With r²SCAN+rVV10, we obtain for Ca12Bi4N3Se (Im-3m) a Bi 6s electron count per atom (filled states) of 1.8, an occupied Bi 6s band centre relative to E$_F$ of -11.70 eV, a Bi 6p electron count per atom (filled states) of 4.9, an occupied Bi 6p band centre relative to E$_F$ of -3.19 eV, a N 2p electron count per atom (filled states) of 4.9 and an occupied N 2p band centre relative to E$_F$ of -3.40 eV.
With r²SCAN+rVV10, we obtain for monoclinic Sb$_2$Te$_5$ (#12) an elastic constant C$_{11}$ of 10.6 GPa, an elastic constant C$_{12}$ of 3.8 GPa, an elastic constant C$_{13}$ of 0.9 GPa, an elastic constant C$_{22}$ of 67.6 GPa, an elastic constant C$_{23}$ of 16.9 GPa and an elastic constant C$_{33}$ of 16.7 GPa.
With DFT (r2SCAN), we obtain for Nb3V3Sb2 (R32) an imaginary part of the interband dielectric function at 0.5 eV of 83, an imaginary part of the interband dielectric function at 0.75 eV of 56, an imaginary part of the interband dielectric function at 1 eV of 42, an imaginary part of the interband dielectric function at 1.25 eV of 46, an imaginary part of the interband dielectric function at 1.5 eV of 37 and an imaginary part of the interband dielectric function at 2 eV of 30.
Calculations on Pd4Te (P-421c) with DFT (r2SCAN) yield an average QTAIM charge of Pd of -0.12 e and an average QTAIM charge of Te of 0.47 e.
With DFT (r2SCAN), we obtain for tetragonal HfMnGa$_2$ (#123) a Hf–Ga nearest-neighbor distance of 2.83 Å and a Mn–Ga nearest-neighbor distance of 2.83 Å.
Calculations on tetragonal Ta$_3$NbW$_2$ (#123) with DFT (r2SCAN) yield a CIELAB lightness L* of 76, a CIE a* of 3, a b* value of 1 and a C* (CIELAB color) of 3.
With DFT (r2SCAN), we obtain for cubic BaZrO$_3$ an average QTAIM charge of Ba of 1.58 e, an average QTAIM charge of Zr of 2.64 e and an average QTAIM charge of O of -1.41 e.
Calculations on monoclinic NaTl$_2$Cr$_3$F$_{12}$ (#12) with r²SCAN+U yield an average Bader volume of Na of 9.3 Å^3, an average Bader volume of Tl of 32.7 Å^3, an average Bader volume of Cr of 7.4 Å^3 and an average Bader volume of F of 14.5 Å^3.
With r²SCAN+U, we obtain for Rb3NiF7 (P4/mbm) an electron effective mass for density of states calculations of 33 m_0, an effective conduction band density of states (300 K) of 4.8e+21 cm^-3, a gap to the next-higher conduction band of 0.00 eV, a hole effective mass m$_h$* of 5.2 m_0, a m$_h$* (DOS) of 21 m_0 and an effective density of states in the valence band at 300 K of 2.5e+21 cm^-3.
With DFT (r2SCAN), we obtain for tetragonal LaFeSiN (#129) a Si–N nearest-neighbor distance of 1.77 Å, a Fe–Si nearest-neighbor distance of 2.35 Å and a La–N nearest-neighbor distance of 2.50 Å.
Calculations on tetragonal Sc$_2$FePd (#123) with DFT (r2SCAN) yield a DOS at the Fermi level of 0.90 per eV per atom.
With r²SCAN+U, we obtain for monoclinic Ba$_4$Mn$_3$PuO$_{12}$ (#12) an electron effective mass for density of states calculations of 8.7 m_0, an effective conduction band density of states (300 K) of 6.4e+20 cm^-3, an energy distance to the next-lowest conduction band with the same spin orientation of 0.10 eV, a hole effective mass m$_h$* of 7.1 m_0, a m$_h$* (DOS) of 6.3 m_0 and an effective density of states in the valence band at 300 K of 4e+20 cm^-3.
Calculations on tetragonal HfNi$_4$Ga$_3$ (#123) with DFT (r2SCAN) yield an average QTAIM charge of Hf of 1.59 e, an average QTAIM charge of Ni of -0.52 e and an average QTAIM charge of Ga of 0.17 e.
With r²SCAN+rVV10 shifted to the HSE06 gap, we obtain for monoclinic Tl$_3$CrSb$_2$Se$_6$ (#12) a n (λ = 589 nm, E at 41° to c) of 4.85, an index of refraction along b at a wavelength of 589 nm of 5.02 and a refractive index at 589 nm in a direction 24° from the a axis of 5.21.
Calculations on monoclinic YNiTe$_2$ (#10) with r²SCAN+rVV10 yield a DOS at the Fermi level of 0.42 per eV per atom.
With r²SCAN+rVV10, we obtain for rhombohedral Rb$_2$K$_2$HgSb$_2$ (#166) a formation energy per atom of -0.54 eV atom⁻¹.